DFT results

[r2SCAN meta-GGA] Pd2PtAg2Au2 (C2/m): formation energy from the elements = -0.07 eV/atom
[r2SCAN+rVV10] SSn (P3m1): formation energy from the elements = -0.41 eV/atom; vs experimental value: SSn (Pnma): formation enthalpy = -100 kJ/mol (298 K)
[r2SCAN meta-GGA] Mg3Zn2Ga9 (Immm): formation energy from the elements = -0.04 eV/atom
[r2SCAN+U+rVV10] Cl₄FK₂V (P4/mmm): formation energy from the elements = -2.20 eV/atom
[r2SCAN meta-GGA] HfMgScZr₃ (P2₁/m): formation energy from the elements = 0.06 eV/atom
[r2SCAN meta-GGA] H₃NiRb (P6₃/mmc): formation energy from the elements = -0.26 eV/atom
[r2SCAN meta-GGA] In₂Pt₂Y (P4/nmm): formation energy from the elements = -0.80 eV/atom
[r2SCAN meta-GGA] GaGe₃Ni₄Sr₂ (P4̄m2): formation energy from the elements = -0.47 eV/atom
[r2SCAN meta-GGA] AlBiMg₆ (Amm2): formation energy from the elements = 0.01 eV/atom
[r2SCAN meta-GGA] GaKNpO₅ (C2/c): formation energy from the elements = -2.56 eV/atom
[r2SCAN+rVV10] KTl4I5 (Immm): formation energy from the elements = -0.90 eV/atom
[r2SCAN meta-GGA] Mg₂Sc₄Y (Cmmm): formation energy from the elements = 0.06 eV/atom